{"formula": "CCCHCHCHCHCHO* dissociation to CHCHCHCHCHCC* + O* at the (111) surface of copper", "xc": "rev-vdW-DF2", "transition-state C–O bond length for the bond being broken [Å]": 1.96, "magnitude of the TS imaginary frequency with the slab atoms held fixed [1/cm]": 346, "net Bader charge of the adsorbate at the transition state [e]": -1.41, "zero-point energy contribution to the forward activation barrier [eV]": -0.06}
{"formula": "HCOO* dissociation to HCO* + O* at the (111) surface of molybdenum", "xc": "rev-vdW-DF2", "transition-state C–O bond length for the bond being broken [Å]": 1.87, "magnitude of the TS imaginary frequency with the slab atoms held fixed [1/cm]": 259, "net Bader charge of the adsorbate at the transition state [e]": -1.48, "zero-point energy contribution to the forward activation barrier [eV]": -0.10}
{"formula": "CF3C(O)2CC(CF3)O* dissociation to CF3C(O)CC(CF3)O* + O* at the (211) surface of rhodium", "xc": "rev-vdW-DF2", "transition-state C–O bond length for the bond being broken [Å]": 1.86, "magnitude of the TS imaginary frequency with the slab atoms held fixed [1/cm]": 322, "net Bader charge of the adsorbate at the transition state [e]": -1.64, "zero-point energy contribution to the forward activation barrier [eV]": -0.05}
{"formula": "CH3OH* fragmentation step giving CH3* + OH* on a NiAl(110) slab with an Al/Ni mixed termination", "xc": "rev-vdW-DF2", "remark": "a structure isn't fully relaxed", "transition-state C–O bond length for the bond being broken [Å]": 2.42, "magnitude of the TS imaginary frequency with the slab atoms held fixed [1/cm]": 202, "net Bader charge of the adsorbate at the transition state [e]": -0.82, "zero-point energy contribution to the forward activation barrier [eV]": -0.20}
{"formula": "CHOH(a) → CH(a) + OH(a) on the cobalt (0001) surface", "xc": "rev-vdW-DF2", "transition-state C–O bond length for the bond being broken [Å]": 1.95, "magnitude of the TS imaginary frequency with the slab atoms held fixed [1/cm]": 326, "net Bader charge of the adsorbate at the transition state [e]": -0.68, "zero-point energy contribution to the forward activation barrier [eV]": -0.03}
{"formula": "CH3CH(CH3)O_ad → CH3CHCH3_ad + O_ad on Al-terminated γ-TiAl (110)", "xc": "rev-vdW-DF2", "transition-state C–O bond length for the bond being broken [Å]": 2.13, "magnitude of the TS imaginary frequency with the slab atoms held fixed [1/cm]": 256, "net Bader charge of the adsorbate at the transition state [e]": -1.31, "zero-point energy contribution to the forward activation barrier [eV]": -0.13}
{"formula": "acac* → CH3CCHC(CH3)O* + O* on Co/Si-terminated CoSi(100)", "case": "acac: acetylacetonate", "xc": "rev-vdW-DF2", "remark": "the barrier may be too low, as DFT didn't follow the whole path", "transition-state C–O bond length for the bond being broken [Å]": 2.10, "magnitude of the TS imaginary frequency with the slab atoms held fixed [1/cm]": 154, "net Bader charge of the adsorbate at the transition state [e]": -2.15, "zero-point energy contribution to the forward activation barrier [eV]": -0.05}
{"formula": "decomposition of CO2* into CO* and O* over the Mo/Si-terminated (110) facet of MoSi2 in its tetragonal phase", "xc": "rev-vdW-DF2", "transition-state C–O bond length for the bond being broken [Å]": 2.19, "magnitude of the TS imaginary frequency with the slab atoms held fixed [1/cm]": 38, "net Bader charge of the adsorbate at the transition state [e]": -2.18, "zero-point energy contribution to the forward activation barrier [eV]": -0.05}